| formula | system | theory | remark | Ta 4f7/2 core-level binding energy relative to E_F (calibrated against one experimental peak) [eV] | XPS chemical shift of Ta 4f7/2 from the substrate component [eV] |
|---|---|---|---|---|---|
| bare Ta(110) slab | surface Ta atom (bonded to H and 10 Ta, and to 2 C of the adsorbate; 0.1 Å above the adsorbate-free surface's top heavy atom) beside intact adsorbed acetylacetone (enol), surface concentration Γ = 0.81 nm⁻² | RPBE ΔSCF on r2SCAN+rVV10 geometries | its lab check passed, but had no case like this | 22.14 | 0.57 |